Computed values

* trigonal Tl₂SnF₆ (P3̄m1): DFT-HSE06 E_f -2.3 eV/atom
* cubic PbF₂: DFT-PBE net magnetic moment μ 0.0 μ_B/atom
* orthorhombic Gd₃OsC₄ (Immm): DFT-r2SCAN crystallographic density Dx 10.29 g/cm³, E_compound − E_competing phases 132 meV atom⁻¹, E_coh per atom 6.60 eV/atom, electronic DOS g(EF) 0.39 per eV per atom
* HeK2SiF6 (Fm-3m): r2SCAN+rVV10 net magnetic moment μ 0.0 μ_B/atom